DFT results

When the (0001) face of Mn$_{3}$Si$_{2}$O(PO$_{4}$)$_{6}$ (P$\bar{3}$1c) (on: anion) is calculated with r2SCAN+U, the E$_{ads}$(H) on an anion is -3.21 eV.
When Cs$_{3}$BiO$_{3}$ (P2$_{1}$3) is calculated with HSE06, the calculated direct gap E$_{g}$^dir is 4.21 eV, the calculated band gap in the presence of spin-orbit coupling is 4.12 eV, the ρ is 5.34 g/cm3 and the energy relative to competing phases is -96 meV/atom.
We ran r2SCAN+rVV10 on calcium peroxide (I4/mmm) and found that its ρ is 3.39 g/cm3, its energy relative to competing phases is 76 meV/atom and its cohesive energy of the solid is 4.79 eV atom⁻¹. When CaO2 (I4/mmm) is measured, the density is 3.23 g/cm³.
When Mg$_{8}$AlSi$_{7}$As$_{16}$ (P$\bar{4}$) is calculated with r²SCAN, the ΔH$_{f}$ is -0.42 eV atom⁻¹.
When Sr$_{4}$AsI$_{5}$ (P2/m) is calculated with vdW-DF-cx, the net magnetic moment μ is 0.00 μB/atom.
When the (110) face of MgTiVO$_{4}$ (P4$_{1}$22) is calculated with r2SCAN+U, the γ$_{surf}$ is 1.33 J/m2.
We ran HSEsol on Ba$_{16}$Al$_{8}$SnSb$_{7}$S$_{39}$Cl (Cm) and found that its calculated energy band gap is 2.02 eV.
When WTeSe (Pnnm) is calculated with r²SCAN, the net magnetic moment μ is 0.00 μB/atom.
We ran r²SCAN on Ra$_{4}$RuO$_{6}$ (I4/mmm) (remark: the magnetic order is undecided) and found that its net magnetic moment μ is 0.19 μB/atom.
When LaTi$_{2}$Bi$_{2}$O$_{2}$ (P4/nmm) is calculated with r2SCAN+rVV10 (remark: the magnetic order is undecided), the highest magnetic moment on any atom is 0.27 Bohr magnetons, the net magnetization is 0.07 T, the absolute value of the spin polarization at E$_{F}$ is 55 % and the FM stabilisation energy against the most favourable competing order is 0.0 meV per magnetic atom.
When Zn$_{8}$B$_{12}$O$_{25}$ (Amm2) is calculated with r2SCAN+rVV10, the cell volume per atom is 9.0 Å3/atom.
We ran r²SCAN on Mg$_{2}$FeTi$_{3}$N$_{6}$ (Imma) and found that its cell volume per atom is 9.6 Å3/atom.